Compound & Case & Method & Remark & ⁹¹Zr Fermi contact term A$_{iso}$ [MHz] \\
\hline
m-zirconia & Zr-site Ta neighboring Zr-site Mg, charge -2, spin 1/2, about C1 symmetry, nucleus: Zr with 7 O at 2.07 to 2.26 Å, 3.47 Å from the atom with the most spin & HSE06 & hardly checked against measurements for such a metal; the isotropic part is numerically unsure by about 3 MHz; the isotropic part lacks core polarization & -5.63 \\